{"formula": "HfO2 (polar orthorhombic, No. 29) doped with La and Ta on 6.25% and 6.25% of the cation sites respectively", "case": "(001) film, -2% epitaxial strain, one Hf28La2Ta2O64 SQS supercell", "xc": "r2SCAN+rVV10", "mean BEC of La [e]": 4.37, "mean BEC of Hf [e]": 5.23, "mean BEC of Ta [e]": 6.21, "mean BEC of O [e]": -2.62}
{"formula": "La–Si co-doped polar o-phase HfO2 (Pca2_1) with La on 6.25% and Si on 3.12% of cation sites, compensated by vacancies on 1.56% of O sites", "case": "fully relaxed Hf29La2SiO63 supercell, one special quasi-random structure", "xc": "r2SCAN+rVV10", "remark": "a more distorted form of the stress-free polar phase is lower", "mean BEC of La [e]": 4.30, "mean BEC of Hf [e]": 5.17, "mean BEC of Si [e]": 3.81, "mean BEC of O [e]": -2.58}
{"formula": "monoclinic (P21/c) ZrO2 with La on 6.25% of the cation sites and Ta on 6.25% of the cation sites", "case": "clamped to the polar phase's (001) plane at -2% biaxial strain, in its own lowest orientation, one quasi-random Zr28La2Ta2O64 cell", "xc": "r2SCAN+rVV10", "mean BEC of La [e]": 4.38, "mean BEC of Zr [e]": 5.33, "mean BEC of Ta [e]": 6.36, "mean BEC of O [e]": -2.67}
{"formula": "lanthanum-doped tetragonal ZrO2 (space group P42/nmc) with La on 12.5% of its cation sites and compensating vacancies on 3.12% of its O sites", "case": "epitaxially strained to the (001) plane of the polar phase at +2% biaxial strain, in its own lowest-energy orientation, single Zr28La4O62 SQS", "xc": "r2SCAN+rVV10", "remark": "the tetragonal cell is distorted, and is tetragonal only on average", "mean BEC of La [e]": 4.24, "mean BEC of Zr [e]": 5.33, "mean BEC of O [e]": -2.68}
{"formula": "tetragonal (P42/nmc) Hf0.5Zr0.5O2 with La on 6.25% of the cation sites and P on 6.25% of the cation sites", "case": "stress-free, one quasi-random Hf14Zr14La2P2O64 cell", "xc": "r2SCAN+rVV10", "remark": "the tetragonal cell is distorted, and is tetragonal only on average; the cell is held, and may deform if free", "mean BEC of La [e]": 4.27, "mean BEC of Hf [e]": 5.27, "mean BEC of Zr [e]": 5.34, "mean BEC of P [e]": 4.07, "mean BEC of O [e]": -2.58}
{"formula": "HfO2 (polar orthorhombic, No. 29) doped with La and Ta on 3.12% and 3.12% of the cation sites respectively", "case": "fully relaxed Hf30LaTaO64 supercell, one special quasi-random structure", "xc": "r2SCAN+rVV10", "mean BEC of La [e]": 4.33, "mean BEC of Hf [e]": 5.21, "mean BEC of Ta [e]": 6.19, "mean BEC of O [e]": -2.61}
{"formula": "polar Pca2₁ phase of ZrO2 with 6.25 cat.% La and compensating vacancies on 1.56% of O sites", "case": "(111) film, +1% epitaxial strain, one Zr30La2O63 SQS supercell", "xc": "r2SCAN+rVV10", "mean BEC of La [e]": 4.30, "mean BEC of Zr [e]": 5.35, "mean BEC of O [e]": -2.68}
{"formula": "polar Pca2₁ phase of HfO2 with 6.25 cat.% La and compensating vacancies on 1.56% of O sites", "case": "(001) film, -2% epitaxial strain, one Hf30La2O63 SQS supercell", "xc": "r2SCAN+rVV10", "mean BEC of La [e]": 4.33, "mean BEC of Hf [e]": 5.18, "mean BEC of O [e]": -2.61}
{"formula": "tetragonal (P42/nmc) Hf0.5Zr0.5O2 with La on 12.5% of the cation sites and Ta on 12.5% of the cation sites", "case": "stress-free, one quasi-random Hf12Zr12La4Ta4O64 cell", "xc": "r2SCAN+rVV10", "remark": "the tetragonal cell is distorted, and is tetragonal only on average; the atoms moved further after the cell was relaxed, which leaves some stress", "mean BEC of La [e]": 4.29, "mean BEC of Hf [e]": 5.32, "mean BEC of Zr [e]": 5.41, "mean BEC of Ta [e]": 6.09, "mean BEC of O [e]": -2.66}
{"formula": "P21/c Hf0.5Zr0.5O2 with 6.25% of the cations replaced by La, charge-balanced by O vacancies at 1.56% site concentration", "case": "epitaxially strained to the (111) plane of the polar phase at +2% biaxial strain, in its own lowest-energy orientation, single Hf15Zr15La2O63 SQS", "xc": "r2SCAN+rVV10", "mean BEC of La [e]": 4.33, "mean BEC of Hf [e]": 5.18, "mean BEC of Zr [e]": 5.24, "mean BEC of O [e]": -2.62}